DFT results

CrFe4Pd in F-43m / r2SCAN + spin-orbit coupling / Cr orbital magnetic moment (spin quantization axis along a): -0.012 Bohr magnetons / Fe orbital magnetic moment (spin quantization axis along a): 0.034 Bohr magnetons / Pd orbital magnetic moment (spin quantization axis along a): 0.032 Bohr magnetons
Na4OsN3 in Cc / r²SCAN / calculated E_gap: 0.71 eV